crystal, symmetry, system, functional, remark, substitution energy [eV]
rhombohedral TiTa₄C₅, No. 166, "Si_C (site 2 of 3), 1 of 20 replaced", r²SCAN+SOC, doubtful: it includes the strain energy of another functional's geometry, 4.09
LaCu4Ga, F-43m, "Au substituting for Cu, 1 in 16", AM05, doubtful: it includes the strain energy of another functional's geometry, -0.40
cubic Ir₄YSr, No. 216, "La_Sr, 1 of 4 replaced", BLYP, doubtful: it includes the strain energy of another functional's geometry, -0.91
Be2Ge2PAs3, C2, "Sn substituting for Ge, 1 in 8", PET-OMAD-S (machine-learned potential), -, 0.16
monoclinic BiS₂, No. 12, "Sb_Bi (site 1 of 2), 1 of 12 replaced", PET-OMAD-S+D3(BJ) (machine-learned potential), -, 0.36
SnS2, I41/amd, "Ir substituting for Sn, 1 in 8", GGA-PBEsol, doubtful, 0.05
tetragonal Zn₂CdMgO₄, No. 82, "Ge_Cd, 1 of 5 replaced", HSE06, doubtful: it includes the strain energy of another functional's geometry, 0.88
cubic ZnAuGe, No. 216, "Mg_Zn, 1 of 8 replaced", PET-OMat-S (machine-learned potential), -, -0.68
cubic TiZrBa₂O₆, No. 225, "Sb_Ti, 1 of 4 replaced", LDA, doubtful: it includes the strain energy of another functional's geometry, 5.81
cubic Cr₂Ta, No. 227, "Cd_Cr, 1 of 16 replaced", AM05, doubtful: it includes the strain energy of another functional's geometry, 2.21
monoclinic Sn₃Sb₄, No. 12, "Ga_Sn (site 1 of 3), 1 of 18 replaced", HSE06, -, -0.06
Hf4ZrS8Te2, -, "Cl substituting for S (site 2 of 4) in a sheet, 1 in 24", HSE06, -, 0.14